Computed values

With HSE, we obtain for an Ir_Ru^× center in IrMgRuTa [F-43m] (relative to the pure elements, supercell of 32 atoms) (remark: doubtful: it includes the strain energy of another functional's geometry) a formation enthalpy of 0.33 eV.
Calculations on Ir3Zn7 [C2/m] with GGA-PBEsol yield a frequency of the lowest Γ-point optical mode (negative values denote imaginary frequencies) of 48.31 cm^-1.
Calculations on the (110) surface of Ag2InZr [P4mm] (film 9.0 angstroms in thickness) with GGA-PBEsol yield a specific surface energy of 1.25 J/m^2.
With HSE, we obtain for the (001) surface of GeMoZr [Pnma] (film 12.4 angstroms in thickness) a workfunction of 4.22 eV.
Calculations on a S_O center in Cu3O12Ru4 [Im-3] (1 of 24 replaced) with r2SCAN+D3(BJ)-ATM (remark: doubtful: it includes the strain energy of another functional's geometry) yield a substitutional energy of 2.51 eV.
With HSE06+D3, we obtain for Bi4SSe4Te [Cm] a Te–neighbour distance averaged over the 3 closest atoms of 3.006 angstrom and a Se–neighbour distance averaged over the 3 closest atoms of 2.951 angstrom.
Calculations on the (110) surface of AgCa2 [Pnma] (film 5.3 angstroms in thickness) with GGA-PBEsol (remark: doubtful) yield a density of states N(E) averaged over approximately EF ± 0.2 eV of 0.746 states/eV per atom.
With GGA-PBEsol, we obtain for the (010) surface of I5Li2Rb3 [Immm] (film 12.2 angstroms in thickness) a conduction band minimum below the vacuum level of 2.01 eV.
With r2SCAN+rVV10, we obtain for Ge substituting for Bi (8-fold site) in MgLa3Bi5 [P63/mcm] (1 in 20) a substitutional energy of 0.87 eV.
With r²SCAN, we obtain for a film with its surfaces parallel to the (001) planes of Co3Ni2Pt (thickness t ≈ 10 Å) (remark: doubtful) a spin polarization P close to the Fermi level of -70.12 %.
With GGA-PBEsol, we obtain for Al3As6Ga4InSb2 [Cm] a mixing energy relative to Ga2Al2As3Sb and Ga2In2As3Sb in the Cmm2 structure of 5.151 meV atom⁻¹.
Calculations on HfSe8TiZr2 [C2/m] with r2SCAN+D3(BJ) yield a cell volume per atom of 25.2 Å^3/atom.
Calculations on a Sc_Zr^× center in MgScZr [P4/nmm] (24-atom host supercell) with HSE yield a density of states N(E) averaged over approximately EF ± 0.4 eV of 0.726 states/eV per atom.
With r²SCAN, we obtain for a Pd_Ni center (site 1 of 5) in GaNi14V [P4/mmm] (1 of 28 replaced) (remark: doubtful) a substitutional energy of 0.41 eV.
Calculations on the (001) surface of FNdS [P4/nmm] (film 6.8 angstroms in thickness) with HSE yield an ionisation energy of 7.16 eV.
Calculations on a S_P center in rock-salt indium phosphide [Fm-3m] (1 of 16 replaced) with HSE yield a substitutional energy of -1.63 eV.
With r2SCAN+rVV10, we obtain for W2TlInO2Br8 [P-1] an In–neighbour distance averaged over the 8 closest atoms of 3.272 angstrom.
Calculations on Cd4S5Zn [Imm2] with HSE yield a cell volume per atom of 24.3 Å^3/atom.
With HISS, we obtain for a Cd_Al center in AlGa4Y [Pmma] (1 of 4 replaced) a density of states N(E) averaged over approximately EF ± 0.4 eV of 0.304 states/eV per atom.
With HISS, we obtain for the (010) surface of AuCoK2O4 [Amm2] (film 4.4 angstroms in thickness) a theoretical E_gap of 4.57 eV.
Calculations on a Nb_Ge center in α-germanium (1 of 32 replaced) with r²SCAN yield a theoretical widest band gap in the vicinity of the Fermi level of 0.301 eV and a theoretical HOMO-LUMO energy gap ΔEHL of 0.000 eV.
Calculations on a Pd_Pt center in Ag2PtSr5 [P-1] (1 of 4 replaced) with DFT-LDA yield a density of states N(E) averaged over approximately EF ± 0.4 eV of 0.573 states/eV per atom.
Calculations on Hf2MoPd [P4/mmm] with HSE yield a density of states N(E) averaged over approximately EF ± 0.2 eV of 0.530 states/eV per atom and a ⟨vF⟩ of 5.203 10⁵ m/s.
Calculations on a Si_Li^× center in IrLi2Si3 [P63/mmc] (relative to the pure elements, supercell of 36 atoms) with PET-OMAD-S (machine-learned potential) yield a formation enthalpy of 1.68 eV.